Computed values

[transition-state theory on r²SCAN+rVV10] NH₂/NH-terminated amorphous Si₃N₄ (4.3 NH₂/nm², 4.3 NH/nm²), MoCl5 adsorbed on a full inhibitor layer of trichloro(propyl)silane (bound by Si(nPr)Cl3 + H* → SiC3H7Cl2* + HCl; 2.6 per nm²), less one molecule per cell,, 1.16 nm² periodic slab model (remark: not checked against measurements; one patch of a glass that a learned potential made; the slab has a lower form; with estimated vibrations): log10 of the molecular desorption rate constant in s⁻¹ at 250 °C = 12.2
[DD-r²SCAN] m-HfO₂, Co at an interstitial site, spin-polarized, total moment 2 μB at charge state +1 and 1 μB at charge state 0, not the lowest-energy structure but a metastable one at charge state 0 (remark: a lower electronic state was found; the host also self-traps holes; such values missed their lab check): free-to-bound emission linewidth at 0 K (hole capture in charge state 0) = 0.45 eV
[spin-polarized r²SCAN+rVV10 on geometries relaxed without spin] metal-ferroelectric-metal stack of (001)-oriented P4mm PbTiO₃ and Pt(001) electrodes at zero bias, 17 cation planes thick, ending in TiO2, fcc Pt strained to fit the film, abrupt single-domain model, with Sn in place of all the outermost cations at its top interface (remark: not checked against measurements): energy difference between the two polarisation directions (upward minus downward) = -1.90 J/m^2
[r²SCAN] Ga,F-codoped polar orthorhombic ZrO₂ (Pca2₁) with Ga on 6.25% of cation sites and F on 3.12% of anion sites, cell and ions relaxed to zero stress, single Zr₃₀Ga₂O₆₂F₂ SQS cell, single-domain state, 1 along the long axis, 3 along P measured from the fluorite phase (remark: not checked against measurements): e33 = -1.52 C m⁻², e31 = -2.31 C m⁻², e32 = -1.90 C m⁻², e15 = -0.47 C m⁻², e24 = 0.82 C m⁻²
[ωB97M-V/SMD//B3LYP-D4] third intermediate in the aqueous cleavage of the Si-N bond of Si(NH2)2-NH in the ring Si(NH2)2NH(SiH2NH)2 (a cluster model of silicon nitride) by HF, 3 further explicit waters, etchant at 1 mol/L, associative path; at this point: adduct: WBI of the Si–N bond to the leaving group = 0.74, IAO partial charge of the central Si = 1.77 e, IAO atomic charge on the departing N atom = -1.19 e, Wiberg bond index (WBI) for the new Si-F bond = 0.48
[DFT-LDA] HfO₂ + 3.12 at.% Ba (cation basis), orthorhombic Pbca, antipolar, with 1.56% of O sites empty to balance the dopant charge, in-plane cell vectors of the polar phase's (001) plane scaled by -1% biaxial strain, own orientation of lowest energy, one special quasi-random Hf₃₁BaO₆₃ cell (remark: not checked against measurements): energy referenced to the polar Pca21 film = -22.6 meV per formula unit
[GGA-PBEsol] hydroxyl-covered (0001) face of alpha-Al₂O₃ with 15.3 bridged OH groups/nm², band of the bend of OH bonded to two Al (the lower in wavenumber of 2 such; 2 modes per cell) at the reacting site before the step O-H* + Hf(OMe)4 → O-Hf(OMe)3* + MeOH, slab model with a cell area of 1.4 nm² (remark: not checked against measurements; less sure, as it couples to atoms that were held; rough, from few k-points): IR intensity per cell summed over both in-plane directions = 760 km/mol
[r²SCAN on r²SCAN+rVV10 geometries] AlN glass, reaction Al-N + H2 → Al-H + H-N of one molecule with one Al-N bond, mean value for 2 representative bonds (remark: barely checked against measurements; a learned potential made the glass; probably about 0.2 eV too low, to judge by coupled cluster on molecules; the search is unsure in glasses with a metal; many such bonds gave no path; the molecule may have easier ways to react; at some sites the attacked bond doesn't fully break): barrier height ΔE‡ relative to the infinitely separated molecule and glass = 2.52 eV
[r²SCAN on HSE06 geometries] 3C-SiC, O incorporated on the C sublattice neighboring a vacancy on the C sublattice, 3C polytype, charge +1, spin 1/2, about Cs symmetry, nucleus: Si with 3 C at 1.87 to 1.91 Å and 1 Si at 2.63 Å, with the most spin, mean of 2 alike: local spin population from Voronoi analysis = 0.222 electrons
[ωB97X-D3(BJ)] gaseous ReOF3⁺, doublet, cation of: trifluorooxorhenium: energy of zero-point vibrations = 0.279 eV, minimum harmonic frequency ω_min = 110 1/cm, ω_max (harmonic) = 1176 1/cm
[HSE06-D3//r²SCAN+rVV10] EtOH adsorbed on bare bixbyite In2O3(111), coverage 0.56 per nm², intact: electronic adsorption energy ΔE_ads, exothermic negative = -1.17 eV
[GGA-PBEsol] Ru1 Si1 (space group Pm3̄m), random vacancies on the Si sublattice, Si-site fraction 12%, overall site fraction 6.1/100: minimum interatomic distance r_min for Si-Si pairs = 2.78 Å, shortest Si–Ru distance = 2.37 Å, minimum interatomic distance r_min for Ru-Ru pairs = 2.33 Å